formula  symmetry  case  method  result
HgCd₃BeS₅  #1  -  HSE06  average bond length from Hg to its 4 closest atoms 2.564 angstrom
WNb₂TaSe₈  #25  neutral O at an interstitial site, 24-atom supercell  r2SCAN+D3(BJ)  largest atomic shift in the host crystal 0.606 angstrom
Hf₄GeC₂Bi(112̄0) surface  #187  8.3 Å thick film  r²SCAN  surface energy 1.8 J/m2
Ru4NiAl5  P4/mmm  (110) surface, 8.4 Å film  r²SCAN  surface energy 2.3 J/m2